Simulation summary

With r2SCAN+rVV10, we obtain for restructured a-InGaZnO4 with OH groups after adsorption of 5.2 HCl molecules per nm² (1.16 nm² surface cell) (remark: a rebuilt layer, which a real surface needn't reach; from a provisional projection; one patch of a glass that a learned potential made) an ICOHP_avg,before of retained Ga–O back bonds for surface Ga that ends up bonded to 1 added Cl of -5.99 eV and a ⟨ICOHP⟩ of intact Ga–O backbonds, after modification, surface Ga with 1 added Cl of -5.41 eV.
With r2SCAN+rVV10, we obtain for α-cristobalite SiO2(101) bearing 4.9 single silanols per nm², after substitution of 2.5 OH per nm² by Cl (1.63 nm² surface cell) (remark: from a provisional projection) an ICOHP_avg,before of retained Si–O back bonds for surface Si that ends up bonded to 1 added Cl of -8.98 eV and a ⟨ICOHP⟩ of intact Si–O backbonds, after modification, surface Si with 1 added Cl of -8.90 eV.
Calculations on amorphous HfO2 with 6.7 OH per nm², after replacing 5.0 OH per nm² by F (1.20 nm² cell) with r2SCAN+rVV10 (remark: a rebuilt layer, which a real surface needn't reach; from a provisional projection; one patch of a glass that a learned potential made) yield an ICOHP_avg,before of retained Hf–O back bonds for surface Hf that ends up bonded to 1 added F of -4.24 eV and a ⟨ICOHP⟩ of intact Hf–O backbonds, after modification, surface Hf with 1 added F of -4.44 eV.
With r2SCAN+rVV10, we obtain for initially bare bixbyite In2O3(111), after replacing 3.4 O per nm² by 2 Br each (1.78 nm² cell) (remark: a rebuilt layer, which a real surface needn't reach; from a provisional projection) an ICOHP_avg,before of retained In–O back bonds for surface In that ends up bonded to 1 added Br of -3.52 eV and a ⟨ICOHP⟩ of intact In–O backbonds, after modification, surface In with 1 added Br of -3.61 eV.
Calculations on initially bare monoclinic ZrO2(-111), after replacing 6.8 O per nm² by 2 Cl each (1.33 nm² cell) with r2SCAN+rVV10 (remark: a rebuilt layer, which a real surface needn't reach; from a provisional projection) yield an ICOHP_avg,before of retained Zr–O back bonds for surface Zr that ends up bonded to 2 added Cl of -3.87 eV and a ⟨ICOHP⟩ of intact Zr–O backbonds, after modification, surface Zr with 2 added Cl of -4.30 eV.
With r2SCAN+rVV10, we obtain for an otherwise bare amorphous Al2O3 slab carrying 9.9 adsorbed HF per nm² (1.11 nm² surface cell) (remark: a rebuilt layer, which a real surface needn't reach; from a provisional projection; one patch of a glass that a learned potential made; the slab may be too thin) an ICOHP_avg,before of retained Al–O back bonds for surface Al that ends up bonded to 1 added F of -5.74 eV and a ⟨ICOHP⟩ of intact Al–O backbonds, after modification, surface Al with 1 added F of -5.37 eV.
With r2SCAN+rVV10, we obtain for an originally pristine wurtzite-type ZnO(10-10) surface carrying 1.5 H adatoms per nm² (1.34 nm² surface cell) (remark: from a provisional projection) an ICOHP_avg,before of retained Zn–O back bonds for surface Zn that ends up bonded to 1 added H of -2.41 eV and a ⟨ICOHP⟩ of intact Zn–O backbonds, after modification, surface Zn with 1 added H of -1.40 eV.
With r2SCAN+rVV10, we obtain for a rearranged form of bare β-Ga2O3(010), after replacing 2.9 O per nm² by 2 Br each (1.37 nm² cell) (remark: a rebuilt layer, which a real surface needn't reach; from a provisional projection) an ICOHP_avg,before of retained Ga–O back bonds for surface Ga that ends up bonded to 1 added Br of -4.54 eV and a ⟨ICOHP⟩ of intact Ga–O backbonds, after modification, surface Ga with 1 added Br of -4.57 eV.
With r2SCAN+rVV10, we obtain for the clean (101) surface of anatase TiO2 with 0.9 O nm⁻² exchanged for Cl at a ratio of 2 Cl per O (1.16 nm² surface cell) (remark: from a provisional projection) an ICOHP_avg,before of retained Ti–O back bonds for surface Ti that ends up bonded to 1 added Cl of -4.33 eV and a ⟨ICOHP⟩ of intact Ti–O backbonds, after modification, surface Ti with 1 added Cl of -4.39 eV.
With r2SCAN+rVV10, we obtain for a rearranged form of hydroxylated hexagonal La2O3(0001), with OH, after replacing 10.0 OH per nm² by Br (1.20 nm² cell) (remark: a rebuilt layer, which a real surface needn't reach; from a provisional projection) a pre-modification ⟨ICOHP(La–O)⟩ over unbroken backbonds of outward-displaced surface La coordinated by 5 added Br of -3.29 eV and a ⟨ICOHP⟩ of intact La–O back bonds after modification (lifted surface La carrying 5 added Br) of -4.89 eV.
With r2SCAN+rVV10, we obtain for HBr-covered MgO(100) (2.8 HBr/nm², initially bare) (1.41 nm² surface cell) (remark: a rebuilt layer, which a real surface needn't reach; from a provisional projection) an ICOHP_avg,before of retained Mg–O back bonds for surface Mg that ends up bonded to 1 added Br of -1.37 eV and a ⟨ICOHP⟩ of intact Mg–O backbonds, after modification, surface Mg with 1 added Br of -1.27 eV.
Calculations on an originally bare rutile-type SnO2(110) slab with 3.1 O nm⁻² removed and 2 Cl added in place of each (1.29 nm² surface cell) with r2SCAN+rVV10 (remark: from a provisional projection; sensitive to the slab's thickness) yield an ICOHP_avg,before of retained Sn–O back bonds for surface Sn that ends up bonded to 1 added Cl of -4.66 eV and a ⟨ICOHP⟩ of intact Sn–O backbonds, after modification, surface Sn with 1 added Cl of -4.54 eV.